First-principles data

| compound | space group | case | functional | remark | result |
|---|---|---|---|---|---|
| RbLiTiF6 | P312 | - | vdW-DF-C09 | - | lowest q = 0 optical phonon frequency ν_opt (minus sign if imaginary) 62.16 cm-1 |
| HgTlAsSe | R3m | - | DFT-LDA | doubtful: it includes the strain energy of another functional's geometry | formation energy -0.04 eV atom⁻¹ |
| In3GaN4 | R-3m | - | DFT (r2SCAN) | - | atomic volume 11.9 Å³ per atom |
| W2MoSe6 | P-6m2 | - | r²SCAN+D3(BJ) | - | atomic volume 21.1 Å³ per atom |
| C2H8IN | C2/m | at 1.5 GPa | DFT-LDA | - | theoretical bandgap energy 4.45 eV |
| Si2GeSn | P2/m | +0.5% biaxial strain in the (010) plane | DFT (r2SCAN) | - | maximum distance from Ge to its first-shell neighbors 2.567 Å; out-of-plane strain normal to (010) -0.354 % |
| NbTiCo10 | R-3 | - | SevenNet-l3i5 (machine-learned potential) | - | formation energy -0.09 eV atom⁻¹ |
| ScHfNO2 | I2_12_12_1 | -1% biaxial strain parallel to (001) | DFT-LDA | - | conduction-band effective mass 0.56 m_0 |
| Co2NiAl | Fm-3m | - | MEAM (force field) | - | atomic volume 11.2 Å³ per atom |
| C2H9N4O4As | Cc | at 1 GPa | r²SCAN+D3(BJ) | - | atomic volume 8.6 Å³ per atom |
| Ag6Ge2O7 | P21 | -2% uniaxial strain along [001] | HISS | - | theoretical minimum direct band gap 2.120 eV |
| SnPtS2Te2 | Imm2 | - | WC | doubtful: it includes the strain energy of another functional's geometry | formation energy -0.30 eV atom⁻¹ |
| ordered Ga0.2Al0.8P0.8As0.2 | I-4 | - | DFT (r2SCAN) | - | m_h* (harmonic average over directions) 0.320 m_0; Voigt–Reuss–Hill shear modulus 51.75 GPa; E_Hill 129.7 GPa; second-order elastic constant C11 146.3 GPa; second-order elastic constant C12 52.94 GPa |
| C28H20N2O4 | C2/c | - | rVV10 | without LO-TO splitting | maximum zone-center phonon frequency (no LO-TO splitting) 3185 cm-1 |
| C4N5Se3 | P-1 | at 4.5 GPa | rVV10 | - | lattice constant a 4.014 Å; unit-cell parameter b 8.322 Å; c 9.768 Å; density 3.854 g cm⁻³; average nearest-neighbor distance 1.491 Å |
| ordered Sn0.8Ge0.2S0.8Se1.2 | P3m1 | uniaxial strain ∥ [0001]: +2.4% | HSE06+D3 | - | average Poisson strain -0.079 % |
| ordered PbCdS1.5Se0.5 | R3m | - | MACE-MPA-0+D3(BJ) (machine-learned potential) | - | atomic volume 23.4 Å³ per atom |
| Pb3HgTe4 | P-43m | - | SevenNet-l3i5 (machine-learned potential) | - | formation energy -0.20 eV atom⁻¹ |
| Lu3PdNi2 | P4/mmm | lattice parameters set to Sc3PdNi2 values | MACE-MPA-0 (machine-learned potential) | - | second-order elastic constant C44 49.37 GPa; Poisson's ratio (Voigt–Reuss–Hill average) 0.361; longitudinal sound velocity v_l (polycrystalline) 4.170 km s⁻¹; transverse wave speed c_T in a polycrystalline solid 1.945 km s⁻¹; elastic-constant Debye temperature T_D 255.3 K |
| Ni2BiSbO8 | Immm | lattice parameters set to Fe2BiSbO8 values | DFT (r2SCAN) | - | magnetic moment 0.00 μB per atom |
| Ca2MnZnO2SeS | P3m1 | - | hybrid DFT (HSE06) | - | density 3.822 g cm⁻³; average nearest-neighbor distance 2.159 Å; lattice constant a 3.828 Å; c 23.52 Å; ⟨d⟩ from the Ca site to its 3 NNs 2.322 Å |
| Zr2NbSi2 | P4/mbm | uniaxial strain ∥ [110]: -3.6%, transverse dimensions constant | DFT (r2SCAN) | - | density of electronic states g(E) within roughly 0.2 eV on either side of the Fermi level 0.378 states/eV per atom; E_strain 24.70 meV/atom; σ_uniaxial (tensile > 0) -12.63 GPa |
| ordered Cd0.5Zn0.5S0.25Te0.75 | R3m | - | DFT (PBEsol) | - | K_0 47 GPa |
| CoNi3 | I4/mmm | - | DFT (r2SCAN) | - | Poisson's ratio (Voigt–Reuss–Hill average) 0.304; longitudinal sound velocity v_l (polycrystalline) 6.181 km s⁻¹; transverse wave speed c_T in a polycrystalline solid 3.280 km s⁻¹; elastic-constant Debye temperature T_D 497.6 K |